Simulation summary

formula  case  theory  remark  energy of reactive adsorption from the gas phase, negative for exothermic adsorption [eV]
O₂ on amorphous SiO₂ with 4.1 Si-CH₃ groups/nm²  coverage 0.69 per nm², reacted: CH3O2 (with CH3 from the surface, on Si)  r2SCAN+rVV10  not checked against measurements; one small patch, and a learned potential made the glass; other products may be lower  -1.64
BCl3 adsorbed on bare Si(100), with buckled dimers (p(2×2))  coverage 0.85 per nm², reacted: split into BCl2 (on Si) and Cl (on Si), 1 B-Cl bond opened  rev-vdW-DF2//r2SCAN+rVV10  the same calculation in r2SCAN+rVV10 missed its lab check; other products may be lower  -2.17